[LAK ΔSCF on r2SCAN geometries] amorphous oxide with a metal composition of In:Ga:Zn = 4:2:3, O atom (neighbours Ga at 1.93 Å (which has 5 O), Zn at 1.93 Å (4 O), In at 2.13 Å (5 O); 3.11 Å from the defect) at an O vacancy holding two H (charge 0; as two H on metals; the missing O was bonded to 4 In; nearest metals In at 2.1 Å, In at 2.2 Å, In at 2.6 Å, In at 2.6 Å and In at 3.3 Å) (remark: not checked against measurements; a learned potential made the glass): O 1s XPS binding energy shift vs. the mean over O atoms in the defect-free film = -0.69 eV
[PBEsol] N vacancy in a stack of monoclinic ZrO2(010) between TiN(001) electrodes with 5.5 more O per nm², outermost electrode layer at interface 1, site coordinated by 5 Ti, 9.2×10¹³ cm⁻² (remark: one site in one model; the defect moves or rebonds away from this site; includes a wider rearrangement of the stack; not checked against measurements): formation energy with EF at the electrode Fermi level, relative to N2 molecules = -0.92 eV
[r2SCAN ΔSCF on r2SCAN+rVV10 geometries] p(2×2)-O/Ir(111) (0.25 ML, fcc hollow), N atom (bonded to H and 2 C, and to Ir of the surface) of intact adsorbed pyrrole, surface coverage 0.98 nm⁻² (remark: its lab check passed, but had no case like this; a bond of the surface opens): N 1s core-level binding energy relative to EF (calibrated against one experimental peak) = 399.46 eV
[r2SCAN-D4//ωB97X-D3(BJ)] e + Pt(OH)2 → OH + Pt(OH)+ + 2e (dissociative ionization, gas phase) (remark: not checked against measurements; a ground state's spin is unsure): thermochemical threshold Eth(0 K) = 13.00 eV
[ωB97M-V//ωB97X-D3(BJ)] dissociation of gas-phase AsCl2Br⁺ into AsCl2⁺ and Br (remark: not checked against measurements): 0 K dissociation energy = 0.95 eV
[HSE06] diamond cubic Si (Fd-3m), Sb on Si's site next to interstitial C, charge 0, spin 1/2, about Cs symmetry, nucleus: Si with 1 C at 1.77 Å and 2 Si at 2.29 Å, with the most spin (remark: the isotropic part lacks core polarization): weakest principal silicon-29 hyperfine coupling = -82.4 MHz, ²⁹Si hyperfine parameter A2 (principal values ordered by magnitude) = -82.8 MHz, largest-magnitude principal component of A(²⁹Si) = -208 MHz
[PBEsol] wurtzite GaN with Mg on 8.33% of the cation sites and Ge on 8.33% of the cation sites, stress-free, one quasi-random Ga40Mg4Ge4N48 cell (remark: not checked against measurements): static k value perpendicular to the c-axis at fixed strain = 10.24, ε33^S (static) = 11.37
[BEEF-vdW on rev-vdW-DF2 geometries] unmodified tungsten (110), ordered monolayer of the carboxylic acid C9H18O2 (R-COOH → RCOO* + ½ H2, R = octyl) (remark: this kind of calculation missed its lab check; at one density or more, a carboxylate has bent over, and binds through its carbon too): grafting density σ with minimum energy per molecule (σ = 3.54, 4.04 or 4.72) = 4.72 molecules/nm²
[r2SCAN+rVV10] β-Si3N4(0001) with 6.0 NH2 and 6.0 NH per nm², C atom (in C10H24N3W; bonded to 3 H and N; one of 2 alike) of the adsorbed product of the step N-H* + W(NtBu)2(NMe2)2 → N-W(NtBu)2(NMe2)* + HNMe2, coverage 0.67 per nm² (remark: the product may have lower forms): d_min(C–H) = 1.09 Å, max. C-H bond distance = 1.10 Å, C-N bond distance = 1.45 Å, vertical position with respect to the top non-H surface atom prior to adsorption = 2.8 Å
[transition-state theory on r2SCAN+rVV10] normal-density amorphous SiO2 generated by bond switching, one NH3 molecule, passing through a ring of 7 Si and 7 O at one periodic cell's bottleneck, centred 2.33 Å from the nearest atom of the undisturbed structure, closest contact 1.99 Å between H of the gas and O of the glass (remark: not checked against measurements; the glass is a bond-switching model; uncertain by an order of magnitude or more; a real film may be far more permeable): decimal logarithm of the permeability P (mol m⁻¹ s⁻¹ Pa⁻¹) of that simulation cell in the dilute-gas limit at 200 °C = -21.7, decimal logarithm of the permeability P (mol m⁻¹ s⁻¹ Pa⁻¹) of that simulation cell in the dilute-gas limit at 400 °C = -19.8, decimal logarithm of the permeability P (mol m⁻¹ s⁻¹ Pa⁻¹) of that simulation cell in the dilute-gas limit at 900 °C = -17.7
[optB88-vdW//rev-vdW-DF2] reaction Al(N(CH3)2)3* + Ti(N(CH3)2)2Cl2* → Al(N(CH3)2)3Cl* + Ti(N(CH3)2)2Cl* on Al-terminated γ-TiAl(110) (remark: this method puts whole depositions too far uphill): reaction energy for separately adsorbed reactants and products = 0.06 eV
[r2SCAN ΔSCF on r2SCAN+rVV10 geometries] bare (001) surface of C54-TiSi2, N atom (bonded to O, and to 2 Si and Ti of the surface) of intact adsorbed NO, surface coverage 0.64 nm⁻² (remark: its lab check passed, but had no case like this; the thin slab distorts; the surface is metastable, as it has a lower form; at best metastable, as a reacted form is lower): N 1s core-level binding energy relative to EF (calibrated against one experimental peak) = 398.66 eV
[ωB97M-V//ωB97X-D3(BJ)] the gas-phase dissociative electron attachment e⁻ + BH(NHMe)2 → B(NHMe)2 + H⁻ (remark: not checked against measurements): thermochemical threshold Eth(0 K) = 3.89 eV
[B2GP-PLYP-D3(BJ)//ωB97X-D3(BJ)] dissociative electron attachment to gas-phase CoBr(CO)3 yielding Br⁻ and Co(CO)3 (remark: not checked against measurements; a ground state's spin is unsure; spin-contaminated): thermochemical threshold Eth(0 K) = 0.01 eV
[HSE06 on r2SCAN geometries] amorphous InGaZnO4 quenched at 270 K/ps, Ga atom (neighbours O at 1.88, 1.94, 2.02 and 2.05 Å; H at 1.59 Å; nearest metal Ga at 3.02 Å; 1.59 Å from the defect) at an O vacancy holding one H (charge -1; as H on metal; the missing O was bonded to 2 In and 2 Ga; nearest metals Ga at 1.8 Å, Ga at 2.3 Å, In at 2.5 Å, Zn at 3.4 Å and In at 3.5 Å) (remark: such values missed their lab check; a learned potential made the glass; the structure isn't a minimum in HSE06; it may ionize in a larger cell; metals trap two of the electrons, and in HSE06 such forms are almost never as stable as charge +1; includes a lasting rearrangement of the glass): ⁷¹Ga C_Q = -24.6 MHz, electric field gradient asymmetry parameter = 0.20
[ωB97M-V//r2SCAN+rVV10] bare rutile TiO2(110), etch step *Ti + *OH + HCl(g) → *Ti-Cl + H2O(g) (HCl turning OH into H2O; once the site has reacted with 1 HCl), 1.15 nm² cell (remark: not checked against measurements; sensitive to the slab's thickness): ΔEr from isolated reactants to desorbed products = 0.89 eV, reaction energy from the separated reactants to the separated products, at the best site found = 0.26 eV, reaction energy to the adsorbed products, referenced to the separated reactants, excluding desorption = -1.06 eV
[transition-state theory on r2SCAN+rVV10] bare Mo(110) slab, bis(ethylcyclopentadienyl)ruthenium adsorbed on a full inhibitor layer of trimethoxy(propyl)silane (bound by Si(nPr)(OMe)3 → SiC5H13O2* + CH2O* + ½ H2; 2.0 per nm²), less one molecule per cell,, surface cell area 1.54 nm² (remark: not checked against measurements; with estimated vibrations): Arrhenius desorption activation energy of the intact molecule at 250 °C = 2.04 eV, log10 of the desorption prefactor of the molecularly adsorbed species in s⁻¹ at 250 °C = 18.4, log10(k_des/s⁻¹) for molecular desorption at 150 °C = -5.9, log10(k_des/s⁻¹) for molecular desorption at 250 °C = -1.2, log10(k_des/s⁻¹) for molecular desorption at 350 °C = 1.9
[PBEsol] Co (P63/mmc), free-standing 1.39 nm thick (0001) film, 7 atomic layers, 300 K, current along [11-20], by projection on atomic spheres: relative contribution of atomic layer 1 from the top to the ballistic conductance = 15.9 %, relative contribution of atomic layer 2 from the top to the ballistic conductance = 11.8 %, relative contribution of atomic layer 3 from the top to the ballistic conductance = 15.8 %, relative contribution of atomic layer 4 from the top to the ballistic conductance = 13.1 %
[TASK on r2SCAN+rVV10 geometries] short-circuited capacitor of tetragonal P4mm BaTiO3(001) with Ru-terminated RuAl(001) electrodes, 16 cation planes thick, ending in TiO2 below and BaO above, CsCl-type RuAl strained to fit the film, abrupt single-domain model, at the bottom electrode (remark: the same calculation in r2SCAN+rVV10 missed its lab check; the electrode is strained by up to 5.9%; carriers spilled into the film in r2SCAN+rVV10, so barriers and fields reflect a pinned band edge, not the interface; includes any change in the interface's bonding): change in electron Schottky barrier height on polarization reversal (P away from minus toward the electrode) = 0.74 eV
[HSE06-D3(BJ)//r2SCAN+rVV10 with a ωB97M-V cluster correction] otherwise H-covered Si(001)-2×1, with one Ge atom in the nearest like top site that isn't bonded to the site, reaction SiHCl3(g) → SiHCl2* + Cl* (dissociative adsorption) at the two atoms of one dimer (bare Si and bare Si), 2.36 nm² cell (remark: r2SCAN+rVV10 missed its lab check on barriers): activation energy with respect to the adsorbed reactant = 0.21 eV, ΔE‡ measured from the infinitely separated reactants = -0.29 eV, reverse barrier height Eb,rev = 2.25 eV, overall energy barrier (largest rise from any state to a later one) = 0.21 eV
[r2SCAN+rVV10//rev-vdW-DF2] reaction Cu(cyclo[CH2CH2CHCHCH2CHCHCH])* → Cu* + cyclo[CH2CH2CHCHCH2CHCHCH]* on Al-terminated θ-CuAl2(001) (remark: this method puts whole depositions too far uphill; the surface itself rearranges): reaction energy for separately adsorbed reactants and products = 0.27 eV
[LAK + Boltzmann transport with a constant relaxation time] CaMgPb (Pnma), r2SCAN structure, axes b < a < c (remark: the same calculation in r2SCAN missed its lab check on Hall coefficients for a constant mean free path; its Fermi surface is small, so slight doping could change this greatly): ordinary low-field Hall coefficient RH for B ∥ a at 295 K (negative for electrons) = 40.8 ×10⁻¹⁰ m³/C, normal Hall coefficient at 295 K (low field along b, negative for n-type conduction) = 53.1 ×10⁻¹⁰ m³/C, ordinary weak-field Hall coefficient at 295 K with the field along the c axis (negative for electron-like carriers) = 129 ×10⁻¹⁰ m³/C, directionally averaged low-field Hall coefficient R0 at T = 295 K = 74.3 ×10⁻¹⁰ m³/C
[HSE06 on r2SCAN geometries] amorphous form of In2O3, O atom (bonded to 4 In; 3.82 Å from the defect) at interstitial H (charge +1; as a hydroxyl; nearest metals In at 2.9 Å, In at 2.9 Å, In at 2.9 Å, In at 3.1 Å and In at 3.1 Å) (remark: such values missed their lab check; a learned potential made the glass): NQCC C_Q for ¹⁷O = -2.35 MHz
[ωB97X-D3(BJ)] gaseous GeFBr2⁺, singlet, cation of: dibromofluorogermyl radical: harmonic vibrational frequency of mode 1 of 6 (ascending order) = 99 cm-1, harmonic vibrational frequency of mode 2 of 6 (ascending order) = 153 cm-1, harmonic vibrational frequency of mode 3 of 6 (ascending order) = 187 cm-1, harmonic vibrational frequency of mode 4 of 6 (ascending order) = 314 cm-1, harmonic vibrational frequency of mode 5 of 6 (ascending order) = 449 cm-1, harmonic vibrational frequency of mode 6 of 6 (ascending order) = 816 cm-1